First-principles data

LaPt2GeSn (space group Pmm2, no. 25), -1.5% uniaxial strain along [001]
functional: PBEsol
first-shell Ge bond distance (max.): 2.605 angstrom

SiGe5N8 (space group Pm), -0.75% uniaxial strain along [001]
functional: PBEsol
first-shell Ge bond distance (max.): 1.870 angstrom
mean transverse strain ε_trans: 0.227 %